Simulation summary

With DFT-r2SCAN, we obtain for the (112) surface of MgGa2GeN4 (I-42m) (remark: may be polar) a surface energy per unit area of 2.61 J/m2.